Computed values

formula, system, functional, remark, ∫(ρ↑ − ρ↓) dV over the atom's Voronoi cell [electrons]
Si, "interstitial hafnium atom, charge 0, spin 1, about C3v symmetry, nucleus: Si with 4 Si at 2.31 to 2.36 Å, 4.83 Å from the atom with the most spin, mean of 3 alike", r²SCAN on HSE06 geometries, the ground state is unsure; sensitive to the k-mesh, 0.012